Calculated properties

KMnF3 [I4/mcm], Ga substituting for Mn, 1 in 8
functional: r²SCAN
net spin moment of the cell: 4 μB
largest spin moment on one atom: 4.385 μB

wurtzite-stannite copper zinc tin sulfide
functional: r²SCAN
theoretical gap between filled and empty levels: 0.392 eV

RbMgAuTe2 [C2/m], neutral Mg vacancy, 30-atom cell
functional: HSE
remark: doubtful
theoretical widest gap near the Fermi level: 1.548 eV

ZrIrP [P-62m], (10-10) surface, 11.0 Å film
functional: GGA-PBEsol
density of states within about 0.2 eV of the Fermi level: 0.587 states/eV per atom

tetragonal Nb3Au2 [I4/mmm, tetragonal]
functional: HSE
density of states within about 0.4 eV of the Fermi level: 0.500 states/eV per atom

triclinic Ga7P3As2Sb2 [P1, triclinic]
functional: GGA-PBEsol
theoretical widest gap near the Fermi level: 0.447 eV
theoretical gap between filled and empty levels: 0.447 eV

monoclinic MoAl4 [Cm, monoclinic], Mg_Mo center (10-fold site), on 1 of 6 sublattice sites
functional: r²SCAN
lattice constant a: 5.240 Å
lattice constant b: 17.84 Å
lattice constant c: 5.171 Å
mean distance from the doped site to its 10 nearest neighbours: 2.791 Å
change in volume per atom: 0.694 %

cubic CrAl [Fd-3m, cubic], Fe_Cr center, on 1 of 16 sublattice sites
functional: PBEsol+SOC
remark: doubtful: the moment doesn't fit the electron count, so bands are partly filled on this k-mesh
net spin moment of the cell: 0.719 μB
largest spin moment on one atom: 1.977 μB
largest orbital moment on one atom, in size: 0.108 μB

orthorhombic La3Pt4Ga4 [Immm, orthorhombic]
functional: PET-MAD-S 1.6 (machine-learned potential)
volume: 21.4 Å³/atom

tetragonal Pt2PdNi6 [P4_2/mnm, tetragonal], Zn_Pd center, on 1 of 4 sublattice sites
functional: GGA-PBEsol
remark: doubtful
net spin moment of the cell: 19.55 μB

LaYSc6 [P-6m2], neutral La-on-Sc antisite (site 2 of 2), 24-atom cell
functional: GGA-PBEsol
density of states within about 0.4 eV of the Fermi level: 1.609 states/eV per atom

CoIn6Bi2 [P-62m], (10-10) surface, 13.8 Å film
functional: MACE-MPA-0 (machine-learned potential)
surface energy: 0.26 J/m2